Compound	System	Functional	Remark	Result
fcc Cu Σ13 (320)[001] symmetric tilt grain boundary containing In	one solute atom per 0.69 nm²	DFT (r2SCAN)	not checked against measurements	free-surface segregation energy from a substitutional site in bulk Cu (negative if bound) (solute left where the cleavage finds it) -1.29 eV
Pd at the coincidence interface of Cu(111) with Si-terminated 3C-SiC(111)	one solute atom per 0.72 nm², matched at 13:9 surface cells, rotated by 13.9°, SiC strained by -1.4% and -1.4%	DFT (r2SCAN)	not checked against measurements; an idealized interface, with no sites tried inside the SiC; the conductor would break within itself first	free-surface segregation energy from a substitutional site in bulk Cu (negative if bound) (solute on the Cu fracture surface) -0.18 eV